Computed values

an O vacancy with added S near the interface of SiO2 on the polar faces of 4H-SiC (0.9 Å into the amorphous SiO2 from interface 1, the Si face, (0001), of 4H-SiC against SiO2) was studied in DFT (r2SCAN) (remark: one site in one model; its rebonding leaves an atom further out short of a bond; not checked against measurements), where its S binding energy at fixed charge state q = +2 (free-atom reference, positive = bound) equals 2.45 eV.
a Si dangling bond (backed by two N and one O) with added S near the interface of SiO2 on Si3N4 (0.7 Å into the amorphous Si3N4 from interface 2) was studied in DFT (r2SCAN) (remark: one site in one model; the site was built around H, so may be tight; a lower structure may be missing; not checked against measurements), where its S binding energy at fixed charge state q = 0 (free-atom reference, positive = bound) equals 3.36 eV, its S binding energy at fixed charge state q = -1 (free-atom reference, positive = bound) equals 3.92 eV, its energy required to remove the S atom to a free atom, with the Fermi level at midgap of amorphous Si$_{3}$N$_{4}$ equals 3.92 eV and its E$_{bind}$ of S (isolated-atom reference, positive = stable against loss of the atom), E$_{F}$ at the amorphous Si$_{3}$N$_{4}$ CBM equals 3.92 eV.
Within DFT (r2SCAN), O vacancy with added S near the amorphous HfO$_{2}$/amorphous In$_{2}$O$_{3}$ interface (5.4 Å into the amorphous HfO2 from interface 1) (remark: one site in one model; a nearby site is lower; a lower state of another sort isn't counted; a lower structure may be missing; the defect moves or rebonds away from this site; includes a wider rearrangement of the stack; an unsure charge correction; its depth differs with its charge; not checked against measurements) is found to have an energy gain on capture of a free S atom (positive if bound), Fermi level at the a-In$_{2}$O$_{3}$ valence band maximum of 8.34 eV, an energy required to remove the S atom to a free atom, with the Fermi level at midgap of amorphous In$_{2}$O$_{3}$ of 6.09 eV and an E$_{bind}$ of S (isolated-atom reference, positive = stable against loss of the atom), E$_{F}$ at the amorphous In$_{2}$O$_{3}$ CBM of 3.84 eV.